Computed values

## Cu1 Mg4 O5 (space group I4/mmm, tetragonal)
hybrid DFT (HSE06) results
sizes of the largest moments within atomic spheres (Cu): 0.78 μB

## Fe4 La5 Ni1 O15 (space group C2/m, monoclinic)
hybrid DFT (HSE06) results
sizes of the largest moments within atomic spheres (Fe): 3.97 μB
sizes of the largest moments within atomic spheres (Ni): 1.47 μB